Calculated properties

1. ordered AgI0.25Cl0.75 (space group #221): HSEsol computed band gap E_g 1.72 eV
2. RhNi3Ta2 (space group #166): DFT-PBEsol (remark: without LO-TO splitting) maximum zone-center phonon frequency (no LO-TO splitting) 402 cm^-1
3. LaTeF (space group #129): DFT-r2SCAN (remark: without LO-TO splitting) maximum zone-center phonon frequency (no LO-TO splitting) 268 cm^-1
4. WCo5 (space group P-62m): EAM (force field) (remark: without LO-TO splitting) maximum zone-center phonon frequency (no LO-TO splitting) 308 cm^-1